Simulation summary

r2SCAN+rVV10 with HSE06 band edges gives Pnma Ni$_{3}$B (011) on a Fm$\bar{3}$m NdN (100) substrate (remark: this method failed a lab check: a barrier's change between two metals on one substrate; 4f levels left out) an electron barrier of -0.190 eV and a hole barrier of 0.685 eV.

r2SCAN with HSE06 band edges gives Tm on AlGaAs2(001) (remark: this method failed a lab check: a barrier's change between two contacts on one III–V crystal; this method failed a lab check: a barrier's change between two nitrides or other such compounds on Si or Ge; 4f levels left out) an electron barrier of 0.364 eV and a hole barrier of 1.38 eV.

r2SCAN+rVV10 with HSE06 band edges predicts that P4$_{2}$/mnm Ti$_{2}$N (210) on an I4$_{1}$/amd TaBO$_{4}$ (100) substrate (remark: this method failed a lab check: a barrier's change between two metals on one substrate) has an electron barrier of 0.743 eV and a hole barrier of 4.55 eV.

r2SCAN+rVV10 with HSE06 band edges predicts that Fm-3m Pt(100) on P4/nmm ThOTe(001) (remark: this method failed a lab check: a barrier's change between two metals on one substrate) has an electron barrier of -0.0120 eV and a hole barrier of 0.554 eV.

r2SCAN+rVV10 with HSE06 band edges predicts that P$\bar{4}$2$_{1}$c Pd$_{4}$S (001) on a P2$_{1}$ HfZrO$_{4}$ (001) [ferroelectric hafnia (100)] substrate (remark: this method failed a lab check: a barrier's change between two metals on one substrate) has an electron barrier of 2.05 eV and a hole barrier of 3.67 eV.

r2SCAN+rVV10 with HSE06 band edges predicts that Pm$\bar{3}$m TaIr$_{3}$ (111) on a Fm$\bar{3}$m K$_{2}$Pt (111) substrate (remark: this method failed a lab check: a barrier's change between two metals on one substrate) has an electron barrier of 0.182 eV and a hole barrier of 1.64 eV.

r2SCAN+rVV10 with HSE06 band edges predicts that P$\bar{3}$m1 Sb$_{2}$Te (0001) on a R$\bar{3}$m Ba$_{2}$NF (10$\bar{1}$1) substrate (remark: this method failed a lab check: a barrier's change between two metals on one substrate) has an electron barrier of 1.46 eV and a hole barrier of 0.376 eV.

r2SCAN+rVV10 with HSE06 band edges gives P4/mmm TiAlN$_{2}$ (001) [rock salt (100)] on a Cmce BaSiN$_{2}$ (010) substrate (remark: this method failed a lab check: a barrier's change between two metals on one substrate) an electron barrier of 1.70 eV and a hole barrier of 2.44 eV.

r2SCAN with HSE06 band edges gives the NiSi$_{2}$/Si (110) interface (remark: this method failed a lab check: a barrier's change on adding atoms) an electron barrier of 0.450 eV and a hole barrier of 0.669 eV. As measured, NiSi2 on Si has a Schottky barrier for electrons of 0.66 eV (single crystal, film, (111) face, non-epitaxial NiSi2, approximate) and a Schottky barrier for holes of 0.43 eV (p-type).

r2SCAN+rVV10 with HSE06 band edges gives P$\bar{6}$m2 LiPd (10$\bar{1}$1) on a Cmc2$_{1}$ Si$_{2}$N$_{2}$O (100) substrate (remark: this method failed a lab check: a barrier's change between two metals on one substrate) an electron barrier of 3.83 eV and a hole barrier of 2.83 eV.

r2SCAN+rVV10 with HSE06 band edges gives R$\bar{3}$m PtCoO$_{2}$ (11$\bar{2}$0) on a P6$_{3}$mc BeO (11$\bar{2}$0) substrate (remark: this method failed a lab check: a barrier's change between two metals on one substrate) an electron barrier of 5.80 eV and a hole barrier of 3.80 eV.

r2SCAN+rVV10 with HSE06 band edges predicts that Fm$\bar{3}$m Ag (100) on a Fd$\bar{3}$m Ge (111) substrate, fit 3 (remark: this method failed a lab check: a barrier's change between two metals on one substrate) has an electron barrier of 0.741 eV and a hole barrier of -0.0701 eV. Experimentally, Ag on Ge has a Schottky barrier for electrons of 0.54 eV (300 K, n-type).

r2SCAN+rVV10 with HSE06 band edges gives Pm-3m YAg(110) on Fd-3m ZnAl2S4(110) (remark: this method failed a lab check: a barrier's change between two metals on one substrate) an electron barrier of 0.846 eV and a hole barrier of 2.57 eV.

r2SCAN+rVV10 with HSE06 band edges predicts that Fm-3m Al(110) on R-3m NaInS2(10-14) (remark: this method failed a lab check: a barrier's change between two metals on one substrate) has an electron barrier of 0.183 eV and a hole barrier of 2.62 eV.

r2SCAN+rVV10 with HSE06 band edges predicts that P4/mmm CoPt (101) on a P6$_{3}$/mmc SrAgP (10$\bar{1}$0) substrate (remark: this method failed a lab check: a barrier's change between two metals on one substrate) has an electron barrier of 1.00 eV and a hole barrier of -0.0615 eV.

r2SCAN+rVV10 with HSE06 band edges predicts that Tl(0001) on In2O3(110) (bixbyite structure) has an electron barrier of -0.110 eV.